{"formula": "a shorted capacitor of tetragonal (P4mm) PbZr0.5Ti0.5O3 (001) between TiN(001) electrodes", "case": "17 cation planes thick, ending in PbO, ordered alloy, rock-salt TiN strained to fit the film, abrupt single-domain model, planes counted from the interface that the polarization points away from", "xc": "r²SCAN+rVV10", "remark": "not checked against measurements; the electrode is strained by up to 5.5%", "polar cation–anion offset (out of plane, cation plane no. 13) [Å]": 0.51, "polar cation–anion offset (out of plane, cation plane no. 14) [Å]": 0.38, "polar cation–anion offset (out of plane, cation plane no. 15) [Å]": 0.49, "polar cation–anion offset (out of plane, cation plane no. 16) [Å]": 0.41, "polar cation–anion offset (out of plane, cation plane no. 17) [Å]": 0.26}
{"formula": "alpha-alumina", "sg": "R3̄c, rhombohedral", "case": "Re_{Al} center, charge -1, spin 1/2, about C1 symmetry, nucleus: O with 3 Al at 1.79 to 1.94 Å and 1 Re at 2.08 Å, 2.08 Å from the atom with the most spin", "xc": "HSE", "¹⁷O isotropic hyperfine coupling constant [MHz]": 2.60, "anisotropic ¹⁷O hyperfine coupling constant b (A∥ = a + 2b) [MHz]": -5.44, "electric quadrupole interaction constant eQV_zz/h of O-17 [MHz]": 2.54, "quadrupole asymmetry parameter": 0.60, "integrated spin magnetization in the atom's Voronoi volume [electrons]": 0.049, "l = 1 component of the spin population in the atom's PAW sphere [electrons]": 0.013}
{"formula": "amorphous phase of In-Ga-Zn-O with 10:1:1 cation stoichiometry", "case": "In atom (bonded to 4 O; to 5 O without the defect; 2.51 Å from the defect) at an O vacancy holding two H (charge +2; as one H on metal and a hydroxyl; the missing O was bonded to 3 In and 1 Ga; nearest metals Ga at 1.8 Å, In at 2.2 Å, In at 2.5 Å, In at 2.8 Å and In at 3.6 Å)", "xc": "LAK on r²SCAN geometries", "remark": "such values missed their lab check, which had only other elements; a learned potential made the glass; includes a lasting rearrangement of the glass", "quadrupole coupling constant C_Q of ¹¹⁵In [MHz]": 248}
{"formula": "NH₃ adsorbed on Ru(101̄5) precovered with 2.2 tmm per nm²", "case": "1.35 nm² cell, tmm: trimethylenemethane", "xc": "optB88-vdW//rev-vdW-DF2", "remark": "the same calculation in rev-vdW-DF2 missed its lab check on clean surfaces; the layer rearranges into a lower form than its reference; the layer has a lower arrangement that the search missed; the search may have missed a lower arrangement of the layer", "adsorption energy, with more negative values meaning stronger binding [eV]": -1.07, "change in adsorbate binding energy from the clean surface (positive = weakened, negative = strengthened) [eV]": 0.26}
{"formula": "monoclinic HfO2", "sg": "P21/c", "case": "Ir on Hf's site, charge -2, spin 1/2, about C1 symmetry, nucleus: Hf with 7 O at 2.04 to 2.21 Å, 3.56 Å from the atom with the most spin", "xc": "DD-PBE0 on HSE06 geometries", "remark": "hardly checked against measurements for such a metal; this charge is never the stable one; the isotropic part lacks core polarization", "isotropic hyperfine coupling constant of ¹⁷⁷Hf [MHz]": 5.18, "¹⁷⁷Hf anisotropic hyperfine parameter b (A∥ = a + 2b) [MHz]": 0.45}
{"formula": "amorphous Si₂N₂O terminated with 1.7 NH₂, 3.4 OH and 3.4 NH groups per nm²", "case": "etch step (*NH)(*O)SiF2 + HF(g) + HF(g) → (*NH)SiF3 + *OH + HF(g) (HF breaking the Si-O back bond, with a second HF as the proton's relay; once the site has reacted with 1 HF), at the Si initially bonded to F at 1.58 and 1.60 Å, O at 1.62 Å and N at 1.68 Å, breaking its 1.62 Å bond, 1.18 nm² cell", "xc": "HSE06-D3(BJ)//r²SCAN+rVV10", "remark": "its edge-sharing tetrahedra may be unusually reactive; one patch of a glass that a learned potential made; one site of one small amorphous model; the surface is metastable, as it has a lower form", "calculated post-step slab gap (thin slab, incl. surface states, free of gaseous products) [eV]": 5.29, "slab HOMO energy vs. vacuum after reaction, with any gas-phase product removed [eV]": -6.89, "lowest unoccupied energy level of the slab relative to vacuum after the reaction step and removal of any gaseous product [eV]": -1.61}
{"formula": "rhombohedral lanthanum aluminate", "case": "Feᵢ center", "xc": "DD-RSH-CAM", "r_min(Fe–O), charge state q = +3 [Å]": 1.78, "r_min(Fe–O), charge state q = +2 [Å]": 1.91, "r_min(Fe–O), charge state q = +1 [Å]": 1.97, "r_min(Fe–O), charge state q = 0 [Å]": 2.04}
{"formula": "rutile titanium dioxide", "sg": "P4₂/mnm, tetragonal", "case": "Cr_{Ti} center, charge 0, spin 1, about C2 symmetry, nucleus: Ti with 6 O at 1.92 to 2.05 Å, 3.52 Å from the atom with the most spin, mean of 4 alike", "xc": "HSE", "remark": "hardly checked against measurements for such a metal", "isotropic hyperfine parameter a for ⁴⁷Ti [MHz]": -0.62, "⁴⁷Ti anisotropic hyperfine coupling b (A∥ = a + 2b) [MHz]": -0.17}
{"formula": "(2×1)-O phase on W(110), with half a monolayer of O in threefold hollow sites", "case": "recoil ejection of O from the surface, 50° off-normal (outward) kick at a random open azimuth to the topmost O with 3 O-W bonds to the surface, 9.075 eV, one trajectory, 1.13 nm² cell, 0 K", "xc": "r²SCAN molecular dynamics", "pull-back force on O at 8.17 fs [eV/Å]": 4.02, "pull-back force on O at 20.85 fs [eV/Å]": 1.24, "pull-back force on O at 38.23 fs [eV/Å]": 0.36, "pull-back force on O at 60.04 fs [eV/Å]": -0.21, "pull-back force on O at 77.02 fs [eV/Å]": 0.07, "pull-back force on O at 97.14 fs [eV/Å]": -0.02}
{"formula": "gaseous S(OH)", "case": "name: hydroxosulfur", "xc": "binary-encounter-Bethe (BEB) theory on G0W0 levels//ωB97X-D3(BJ)", "remark": "not checked against measurements", "electron collisional ionisation rate coefficient in a Maxwellian plasma with kT_e = 2 eV [m³/s]": 2e-16, "electron collisional ionisation rate coefficient in a Maxwellian plasma with kT_e = 3 eV [m³/s]": 1.4e-15, "electron collisional ionisation rate coefficient in a Maxwellian plasma with kT_e = 5 eV [m³/s]": 8.5e-15, "electron collisional ionisation rate coefficient in a Maxwellian plasma with kT_e = 10 eV [m³/s]": 4.1e-14}
{"formula": "P-4m2 phase of Si₃Ge with arsenic substituted for 1.04% of its silicon atoms (3.8×10²⁰ dopants per cm³)", "case": "ordered alloy host, neutral dopants in a periodic supercell, site with 2 Si and 2 Ge neighbors, lattice fixed at undoped r2SCAN values, C2v site, without spin-orbit coupling", "xc": "r²SCAN", "remark": "not checked against measurements; another form is close in energy, and other methods may prefer it", "number of delocalised electrons contributed per dopant": 1}
{"formula": "amorphous InGaO_x (In/Ga = 1/5)", "case": "Ga atom (bonded to 5 O; 2.59 Å from the defect) at interstitial H (charge -1; as a hydroxyl; nearest metals Ga at 2.5 Å, Ga at 2.5 Å, Ga at 2.6 Å, Ga at 2.6 Å and Ga at 3.0 Å)", "xc": "LAK on r²SCAN geometries", "remark": "such values missed their lab check; a learned potential made the glass; metals trap two of the electrons, and in HSE06 such forms are almost never as stable as charge +1", "C_Q(⁷¹Ga) [MHz]": -16.8}